Calculated properties

β-Si<sub>3</sub>N<sub>4</sub>(0001):F,NH (6.0 and 6.0 nm⁻²), C atom (in C11H13Hf; bonded to H, 2 C and Hf; one of 10 alike) of reacted HfCp2Me2 (split into C11H13FHf (with F from the slab, with no bond to the surface) and CH3 (on Si)), adsorption density 0.67 nm⁻² by r²SCAN ΔSCF on r²SCAN+rVV10 geometries (remark: not checked against measurements; other products may be lower) → core-level C 1s binding-energy shift (relative to C bonded to H, 2 C and Hf in gaseous HfCp2Me2) -0.14 eV, initial-state part of the C 1s shift (relative to C bonded to H, 2 C and Hf in gaseous HfCp2Me2) 0.59 eV, final-state (screening) part of the C 1s shift (relative to C bonded to H, 2 C and Hf in gaseous HfCp2Me2) -0.73 eV
low-density a-InGaZnO<sub>4</sub> (ρ = 4.75 g/cm³), O atom (neighbours Ga at 1.87 Å (which has 4 O), In at 2.06 Å (3 O), In at 2.18 Å (5 O); 3.45 Å from the defect) at an O vacancy holding one H (charge 0; as H on metal; the missing O was bonded to 2 In and 1 Zn; nearest metals In at 1.6 Å, Zn at 2.4 Å, In at 2.4 Å, Ga at 3.0 Å and In at 3.7 Å) by r2SCAN (remark: a learned potential made the glass; it may ionize in a larger cell; this form is never the stable one in HSE06) → l = 0 component of the spin population in the atom's PAW augmentation sphere 0.006 electrons, l = 1 projected spin population in the atom's PAW augmentation sphere 0.043 electrons